compound  space group  functional  E_f [eV atom⁻¹]  lab value
bowieite (rhodium(III) sulfide)  -  r2SCAN+D4  -0.65  formation enthalpy -243 kJ/mol (orthorhombic, 298 K)
defect chalcopyrite mercury indium selenide  -  r2SCANh  -0.63  -
NaAl11O17  P63/mmc  vdW-DF2  -3.31  -
spherocobaltite (cobalt carbonate)  -  optB86b-vdW  -1.20  formation enthalpy -713 kJ/mol (298 K)